rock salt GaN with Er on 16.7% of the cation sites, stress-free, one quasi-random Ga40Er8N48 cell by HSE06 on r²SCAN+rVV10 geometries (remark: not checked against measurements; 4f levels left out) => VBM position with the wurtzite VBM as zero, anion-aligned 0.56 eV, shift of the conduction band minimum from its wurtzite-phase value, referenced to the anions -0.05 eV
atomic F adsorbed on GaAs(100)-(2×2), ending in As dimers with one H each, 0.78/nm² coverage by r²SCAN+rVV10 (remark: not checked against measurements; a self-trapped state could be lower; the gap nearly closes, so it's sensitive to the cell and method) => adsorbate binding energy E_b (more negative = stronger binding) -3.12 eV, E_ad referenced to 0.5 F₂ -2.26 eV
a parallel bilayer of InSe midway between AbbA BccB and AbbA CaaC stacking, sites lettered from the bottom, anions in capitals, doped by two symmetric gates, carriers at 300 K, atoms held fixed by rev-vdW-DF2 (remark: not checked against measurements) => electronic free energy relative to AbbA BccB stacking with 3×10¹³ holes per cm² 19.81 meV per unit cell, electronic free energy relative to AbbA BccB stacking with 1×10¹³ holes per cm² 19.92 meV per unit cell, electronic free energy relative to AbbA BccB stacking with 0.3×10¹³ holes per cm² 19.87 meV per unit cell, electronic free energy relative to AbbA BccB stacking with no carriers 19.84 meV per unit cell, electronic free energy relative to AbbA BccB stacking with 0.3×10¹³ electrons per cm² 19.86 meV per unit cell, electronic free energy relative to AbbA BccB stacking with 1×10¹³ electrons per cm² 19.85 meV per unit cell
monoclinic (P21/c) HfO2 with Nb on 6.25% of the cation sites and N on 3.12% of the anion sites, stress-free, one quasi-random Hf30Nb2O62N2 cell by LDA (remark: not checked against measurements) => shortest pseudocubic lattice parameter 5.043 angstrom, length of the middle pseudocubic axis 5.130 angstrom, largest pseudocubic lattice parameter 5.220 angstrom
freestanding 2H-phase WS₂ monolayer with one W atom replaced by Nb under 4% in-plane biaxial tension by dielectric-dependent range-separated hybrid r²SCAN (remark: depends on the cell's size; a charge is only barely stable; such values missed their lab check) => donor level (+/0) above E_v 0.06 eV, donor level (+/0) below E_c 1.84 eV, Fermi-level position of the +1/0 charge-state transition, with the vacuum level as zero -6.10 eV
the reaction CH3N(CH2)CH2CHN(C)CH3* → CH3N(C)CHCH2N(CH2)CH2* + H* on Al/Co-terminated CoAl(110) by RPBE//rev-vdW-DF2 => E_a from the adsorbed reactant 0.87 eV
AlN(0001) with every outermost Al singly capped (NH₂:NH₃ = 3:1), after adsorptive uptake of 6.0 HF nm⁻², 1.00 nm^2 surface supercell by r²SCAN+rVV10 (remark: from a provisional projection; the polar slab has an unscreened field) => back-bond strength as mean ICOHP before modification, Al–N bonds that stay intact at surface Al bonding to 1 added F -5.62 eV, mean ICOHP of the intact Al–N back bonds after modification, for surface Al bonded to 1 added F -5.68 eV
one S atom replacing one Si atom 2.7 Å under the Si-terminated (011) face of IrSi, axis convention b < a < c by r²SCAN+rVV10 on rescaled rev-vdW-DF2 geometries (remark: the same calculation in rev-vdW-DF2 missed its lab check on pure metals) => substitution energy of S for Si (S referenced to gas-phase H₂S minus H₂, Si to solid Si) 2.21 eV
Langmuir–Hinshelwood step cyclo[C(CHCH₃)CHCHCHCH](a) + O(a) → cyclo[C(CHCH₂)CHCHCHCH](a) + OH(a) over Co(0001) by r²SCAN+rVV10//rev-vdW-DF2 (remark: the same calculation in rev-vdW-DF2 missed its lab check) => energy barrier measured from the isolated adsorbed reactants 0.62 eV
gas-phase CHFI₂ fragmenting into CHI₂ and atomic fluorine by ωB97M-V//ωB97X-D3(BJ) (remark: not checked against measurements) => bond strength (BDE, 0 K) 4.47 eV
amorphous multicomponent oxide with In, Ga and Zn cations in a mole ratio of 3:1:1, In atom (bonded to 6 O; 2.58 Å from the defect) at interstitial H (charge -1; as a hydroxyl; nearest metals In at 2.6 Å, In at 2.6 Å, In at 3.2 Å, Ga at 3.3 Å and Zn at 3.7 Å) by LAK on r²SCAN geometries (remark: such values missed their lab check, which had only other elements; a learned potential made the glass; metals trap two of the electrons, and in HSE06 such forms are almost never as stable as charge +1) => ¹¹⁵In C_Q 300 MHz
layered hexagonal GaN alloyed with Y (8.33% of the cation sublattice), flat layers imposed, cell and ions relaxed to zero stress, single Ga₄₄Y₄N₄₈ SQS cell by HSE06 on r²SCAN+rVV10 geometries (remark: this method missed its lab check) => calculated band gap E_g (counting any defect levels) 2.58 eV
gas-phase reaction AsH2(SMe) → AsH + MeSH by ωB97M-V//PBE0-D3(BJ) in PySCF (remark: not checked against measurements; the products need a change of spin) => ΔH‡_298K for a single step 185.3 kJ mol⁻¹
amorphous form of AlOF, reaction Al(CH3)* + F* + CH4(g) → Al(CH3)2* + HF(g) at a top Al atom (originally bonded to 4 F and 2 O), 1.39 nm² cell of a rebuilt version of the surface by ωB97M-V//r²SCAN+rVV10 (remark: not checked against measurements; a state may be metastable; one site of one small amorphous model) => energy change on ligand uptake 2.92 eV
amorphous InGaZnO₄ cooled from the melt at 270 K/ps, Zn atom (with a share of the trapped electrons; neighbours O at 1.90, 1.97 and 2.48 Å; nearest metal Zn at 2.68 Å; 1.4 Å from the defect) at an O vacancy (charge 0; the missing O was bonded to 1 In and 2 Zn; nearest metals Zn at 1.4 Å, In at 1.7 Å, Zn at 1.8 Å, In at 3.2 Å and Zn at 3.5 Å) by r²SCAN (remark: not checked against measurements; a learned potential made the glass; the structure isn't a minimum in HSE06; with the core hole its sign may differ) => initial-state Zn 1s core-level binding energy shift relative to the Zn average in the defect-free film 1.26 eV, change in the atom's initial-state Zn 1s binding energy on introducing the defect 1.29 eV
Ru₂Al₃ (I4/mmm), C at an interstitial site by r²SCAN (remark: not checked against measurements) => E_f − E_f,min for C sites, Ru-rich limit bounded by zero native defect formation energy 0.60 eV, E_f − E_f,min for C sites, Al-rich limit bounded by zero native defect formation energy 0.00 eV, E_f − E_f,min for C sites at mid-range chemical potentials 0.00 eV
gas-phase silyl group transfer between WBr₅ and SiH₄ producing W(SiH₃)Br₄ and HBr by ωB97X-D3(BJ) (remark: a structure keeps a stray imaginary mode) => activation entropy at 298 K and 1 bar relative to the separated reactants on the doublet surface -130.7 J/(mol K), vibrational zero-point component of Δ‡H on the doublet PES referenced to the separated reactants -2.1 kJ mol⁻¹
monoclinic HfO₂(1̄11) hydroxylated to 2.3 bridged and 2.3 terminal OH groups/nm², surface Hf atom (bonded to 6 O, and to N of the adsorbate; 1.5 Å below the adsorbate-free surface's top heavy atom) beside intact adsorbed SiMe3(NMe2), adsorption density 0.76 nm⁻² by PBEsol ΔSCF on r²SCAN+rVV10 geometries (remark: its lab check passed, but had no case like this; its calibration, in a metal, may not carry over; less sure for a transition metal in a compound) => binding energy E_b of the hafnium 4f7/2 level with respect to the vacuum level of the surface without adsorbates (calibrated to one measured line) 21.16 eV
S substituting for Ti at the coincidence interface of C54 TiSi2(001) with Ru(0001), interface of 1:3 surface cells with one solute atom in each 0.79 nm², lattices rotated 29.9° relative to each other, Ru strain components 2% and 1.4%, shortest cell edge a and longest c by r²SCAN (remark: not checked against measurements; an idealized interface, with no sites tried inside the Ru) => minimum segregation energy over all sites, relative to a substitutional site in bulk TiSi₂ (negative if bound) -1.25 eV
a-Al₂O₃/a-In₃GaZn₂O₈ stack, interstitial H (charge +1; 1.2 Å into the amorphous Al2O3 from the interface; nearest its centre are H at 0.0 Å, O at 1.0 Å and O at 2.2 Å) in a stack by PBEsol on HSE06 geometries (remark: atoms' shifts narrowly missed their lab check; one small model of the interface; includes a wider rearrangement of the stack) => initial-state O 1s binding energy shift due to the defect, for a single atom 1.0 Å from the defect centre 1.26 eV, initial-state O 1s binding energy shift due to the defect, for a single atom 2.2 Å from the defect centre 0.26 eV, initial-state Al 2p binding energy shift due to the defect, for a single atom 2.4 Å from the defect centre 0.16 eV, initial-state O 1s binding energy shift due to the defect, for a single atom 2.5 Å from the defect centre -0.28 eV, initial-state O 1s binding energy shift due to the defect, for a single atom 2.7 Å from the defect centre 0.22 eV, initial-state In 3d binding energy shift due to the defect, for a single atom 2.7 Å from the defect centre 0.23 eV
gaseous GeH(OH)2, name: hydridodihydroxogermanium by ωB97X-D3(BJ) => ZPE correction 0.929 eV, lowest vibrational frequency in the harmonic approximation 191 cm-1, maximum harmonic wavenumber ν̃_max 3899 cm-1
second intermediate in the aqueous cleavage of the Si-H bond of Si(OH)2F-H by OH⁻, 3 further explicit waters, etchant at 1 mol/L, associative path; at this point: with the bond broken and a new group on the center by B3LYP-D4/C-PCM => distance between the central Si and the leaving H 4.141 angstrom
amorphous SiO₂ surface bearing 4.1 OH groups per nm², reaction O-H* + MoF6 → O-MoF5* + HF at a full inhibitor layer of bis(dimethylamino)dimethylsilane (bound by SiMe2(NMe2)2 + H* → SiC4H12N* + C2H7N; 2.1 per nm²), simulation cell cross-section 1.45 nm² by r²SCAN+rVV10 (remark: one patch of a glass that a learned potential made; the slab has a lower form) => d_TS(H–F), reacting atoms 1.06 angstrom, d_TS(Mo–O), reacting atoms 2.11 angstrom, d_TS(O–H), reacting atoms 1.31 angstrom, d_TS(Mo–F), reacting atoms 2.23 angstrom
β-silicon nitride (P6₃/m), P-on-Si substitution, charge 0, spin 1/2, about C1 symmetry, nucleus: N with 1 P at 1.67 Å and 2 Si at 1.74 to 1.76 Å, 1.67 Å from the atom with the most spin by PBEsol on HSE06 geometries (remark: this charge is never the stable one) => ¹⁴N Fermi contact hyperfine constant 59.0 MHz, nitrogen-14 anisotropic hyperfine parameter (A∥ − a)/2 3.14 MHz, quadrupolar coupling constant C_Q for nitrogen-14 -2.35 MHz, local spin population from Voronoi analysis 0.091 electrons
t-zirconium dioxide, Mo-on-Zr substitution by r²SCAN with HSE06 band edges (remark: less sure for a partly filled d or f shell; the host's gap may be too narrow) => double donor level (2+/+) above E_v 2.88 eV, double donor level (2+/+) below E_c 2.82 eV, donor level (+/0) above E_v 3.15 eV, donor level (+/0) below E_c 2.56 eV
organosilicate glass (SiCOH) with one methyl group to three Si (modelled as Si30C10O55H30), reaction Si-O + H2O → Si-OH + H-O of one molecule with one Si-O bond, at one 1.6 Å bond picked as typical, with the attacked Si bonded to 4 O, and the leaving O to 2 Si at an angle of 145° to the bond by transition-state theory on r²SCAN+rVV10 (remark: not checked against measurements; the glass is a bond-switching model; may be several orders of magnitude too high; no tunnelling or back reaction) => log10 of the first-order rate constant in s⁻¹ at 25 °C for a molecule adjacent to the bond -13.4, log10 per-bond rate (s⁻¹, equilibrated with 1 bar of gas, 25 °C) -15.1
NiCl₂ (bulk) (R-3m), etch reaction NiCl2(s) + 2 PMe3(g) → NiCl2(PMe3)2(g) by RPBE//r²SCAN+rVV10 (remark: only r2SCAN+rVV10 has a lab check's verdict; another spin state is close in energy) => overall reaction energy, normalised to the number of atoms removed -1.53 eV
SiHMe3 adsorbed on TiN(111), with a full layer of O in the places of the next N, and H on one O in three, non-dissociative adsorption, θ = 1.08 nm⁻² by r²SCAN+rVV10 (remark: not checked against measurements; an idealized termination) => adsorbate binding energy E_b (more negative = stronger binding) -0.51 eV
(112̄0) twin boundary of TaN in its WC-type structure by PBEsol (remark: not checked against measurements) => ideal work of separation 6.02 J/m²
SrZn₁₁ (I4₁/amd), r²SCAN geometry by LAK => mean Fermi velocity v_F 8.63 ×10⁵ m/s
surface reaction Mo(OH)* + H* → Mo* + H₂O* on the Si-terminated Mo₅Si₃(110) surface by harmonic transition-state theory on optB88-vdW//rev-vdW-DF2 (remark: the same calculation in rev-vdW-DF2 missed its lab check on barriers; probably too high; only an estimate, as no saddle converged) => common logarithm of the rate constant of the forward reaction in s⁻¹ per site, at 200 °C and unit coverages -7.2, common logarithm of the rate constant of the forward reaction in s⁻¹ per site, at 300 °C and unit coverages -3.6, common logarithm of the rate constant of the forward reaction in s⁻¹ per site, at 400 °C and unit coverages -1.0, base-10 logarithm of the per-site reverse rate constant in s⁻¹ at 300 °C and unit coverages 13.1
the aqueous cleavage of the Si-N bond of Si(NH2)2F-NHSiH3 (a cluster model of silicon nitride) by water, 4 further explicit waters, in pure water, an alternative to the lowest path found, associative path by ωB97M-V/SMD//B3LYP-D4 (remark: this method missed its lab check; ωB97M-V's Si-N barriers are far below those from measured etch rates) => ΔG‡ at 25 °C (maximum rise in G from the reactants or any prior minimum) 59.3 kJ mol⁻¹